Calculated properties

Q: What does r2SCAN+rVV10 give for initially clean Al(110) after adsorption of 1.1 O atoms per nm² (0.90 nm^2 surface supercell) (remark: from a provisional projection)?
A: The average ICOHP of the O-Al bonds for added O coordinated to 3 Al is -4.92 eV and the mean ICOBI per O–Al bond, added O with 3 Al neighbors is 0.49.